Simulation summary

Q: What does rev-vdW-DF2 give for trifluoroacetylacetone (enol) adsorbed on bare Rh(111) (coverage 1.01 per nm², intact)?
A: The shortest bond from adsorbate C to surface Rh is 2.15 Å.